an ordinary near-interface As–As bond in Al$_2$O$_3$/In$_{0.5}$Ga$_{0.5}$As(001) (As-terminated substrate) (1.2 Å into the In0.5Ga0.5As from interface 2, the lower As-terminated (001) face of In0.5Ga0.5As against Al2O3, at a site bonded to 1 Al + 1 As + 1 Ga + 1 In) was studied in TASK (remark: one site in one model; one charge is only metastable; a lower state of another sort isn't counted; includes a wider rearrangement of the stack; the same calculation in HSE06 missed its lab check), where its +1/0 CTL relative to the In$_{0.5}$Ga$_{0.5}$As VBM equals -0.44 eV.